Formula & Case & Method & Remark & Result \\
\hline
gas-phase dissociation CF3O⁺ (much stretched) → COF2⁺ + F & parent molecule: trifluoromethoxy radical & ωB97M-V//ωB97X-D3(BJ) & not checked against measurements; DFT may falsely share the charge between the ion's pieces & dissociation energy at 0 K 1.12 eV \\
gas-phase dissociative electron attachment e⁻ + ZnMe(dmp) → Zn(dmp) + CH3⁻ & dmp: 3-dimethylaminopropyl & PBE0-D3(BJ)//ωB97X-D3(BJ) & not checked against measurements & thermodynamic threshold (T = 0 K) 3.15 eV \\
reaction FeF$_{2}$(CO)$_{2}$(g) + e⁻ → FeF$_{2}$(CO)⁺(g) + CO(g) + 2e⁻ & - & PBE0-D3(BJ)//ωB97X-D3(BJ) & not checked against measurements & thermodynamic threshold (T = 0 K) 10.32 eV \\
bare p(2x2) Si(100) slab with buckled Si–Si dimers & band of the umbrella of CH3 bonded to N (mixed with the antisymmetric deformation of CH3 bonded to Si; 2 modes per cell) at the reacting site after the step SiMe3(NMe2) → SiMe3* + NMe2*, cell area 1.2 nm² & r²SCAN+rVV10 & not checked against measurements; this method's intensities are noisy on Si and Ge, and weak ones by twofold or more; the product may have lower forms & absolute IR intensity A per cell (E-field perpendicular to the surface) 4.9 km/mol \\
isolated neutral Kr–In diatomic system & vs. E$_{cm}$, classical scattering on the repulsive part of V(r), lowest state found & scalar-relativistic PBE0 & not checked against measurements & σ$_{MT}$(E = 100 eV) 5.09 Å²; σ$_{MT}$(E = 300 eV) 3.15 Å²; σ$_{MT}$(E = 1000 eV) 1.76 Å²; σ$_{MT}$(E = 3000 eV) 0.919 Å² \\
conversion of adsorbed Sc(CH$_{3}$)I$_{2}$ and adsorbed hydrogen into adsorbed ScI$_{2}$ and adsorbed CH$_{4}$ on Al/Sc-terminated Al$_{3}$Sc(111) & - & optB88-vdW//rev-vdW-DF2 & this method puts whole depositions too far uphill & surface reaction energy ΔE, each adsorbate in its own cell 0.18 eV \\
gaseous IrF & name: iridium monofluoride & ωB97X-D3(BJ) & - & stockholder (Hirshfeld) charge on Ir 0.23 e; stockholder (Hirshfeld) charge on F -0.23 e; Hirshfeld spin density on Ir 1.89; Hirshfeld spin density on F 0.11 \\
gaseous CH2ClI & name: chloroiodomethane & ωB97X-D3(BJ) & - & carbon–hydrogen distance (centre to ligand) 1.085 Å; carbon–chlorine distance 1.759 Å; carbon–iodine distance 2.119 Å; Cl–C–H angle 109 °; Cl–C–I angle 113 °; ∠H–C–H 111 ° \\
ligand dissociation step AlH$_{2}$(acac)(ad) → AlH$_{2}$(ad) + acac(ad) on the Al/Rh-terminated (110) face of RhAl & acac: acetylacetonate & optB88-vdW//rev-vdW-DF2 & this method puts whole depositions too far uphill & surface reaction energy ΔE, each adsorbate in its own cell 1.53 eV \\
amorphous In-Ga-Zn-O (In:Ga:Zn = 2:1:2) & O vacancy (charge +1; the missing O was bonded to 2 In, 1 Ga and 1 Zn; nearest metals Ga at 1.8 Å, Zn at 1.9 Å, In at 2.7 Å, In at 2.7 Å and Zn at 3.3 Å) & HSE06 & not checked against measurements; a learned potential made the glass & energy above the average of the two neighbouring charge states (positive values indicate a form that is never stable) 0.71 eV \\
fluorinated bixbyite In2O3(111), with 3.4 F per nm² & reaction In(Me2amd)2* + F* + H(Me2amd)(g) → In(Me2amd)3* + HF(g) (Me2amd = N,N'-dimethylacetamidinate) at a top In atom (originally bonded to 3 O and 3 F), 1.78 nm² cell & r²SCAN+rVV10 & not checked against measurements; a state may be metastable & reaction energy of the ligand's uptake 1.80 eV \\
dissociative electron ionisation of an isolated AsOI$_{2}$ molecule giving neutral AsOI, I⁺ and 2 outgoing electrons & - & ωB97M-V//ωB97X-D3(BJ) & not checked against measurements & thermodynamic threshold (T = 0 K) 10.64 eV \\
wurtzite ZnO with Sr on 8.33% of the cation sites & stress-free, one quasi-random Zn44Sr4O48 cell & PBEsol & not checked against measurements & kt² 8.4 % \\
the reaction CHCC* → CH* + C2* on Ni(111) & - & rev-vdW-DF2 & - & breaking C–C bond length in the transition state 1.94 Å; modulus of the imaginary harmonic frequency of the transition structure on a rigid slab 484 cm^-1; net adsorbate charge at the transition state from Bader analysis -1.06 e; ZPE(TS) − ZPE(reactant state) -0.06 eV \\
polar orthorhombic ZrO$_{2}$ whose cation sites are 6.25% Al and 3.12% Ce, with 1.56% of the O sites vacant to compensate & unstressed, a single quasi-random Zr$_{29}$Al$_{2}$CeO$_{63}$ supercell, uniform P reversal in which polar and spacer layers trade places & HSE06 on r²SCAN+rVV10 geometries & not checked against measurements & polarisation switching barrier 29.1 meV per formula unit \\
polar orthorhombic ZrO$_{2}$ whose cation sites are 3.12% Al and 3.12% Sc, with 1.56% of the O sites vacant to compensate & zero external stress, random alloy modelled by one Zr$_{30}$AlScO$_{63}$ SQS & r²SCAN+rVV10 & - & effective coordination number of aluminum 4.2; d$_{mean}$(Al), bond length 1.864 Å; effective coordination number of zirconium 6.6; d$_{mean}$(Zr), bond length 2.141 Å; effective coordination number of scandium 6.5; d$_{mean}$(Sc), bond length 2.141 Å \\